Computed values

When an O atom (bonded to 1 In and 3 Zn; to 1 In and 2 Zn without the defect; 2.41 Å from the defect) at interstitial H (charge -1; as H on metal; nearest metals Zn at 1.7 Å, In at 1.9 Å, Zn at 2.2 Å, In at 2.5 Å and Zn at 2.9 Å) in amorphous In-Zn oxide (In:Zn = 1:3) is calculated with HSE06 on r²SCAN geometries (remark: such values missed their lab check; a learned potential made the glass; usually not the lowest form at this charge), the ¹⁷O QCC (C_Q) is 1.95 MHz.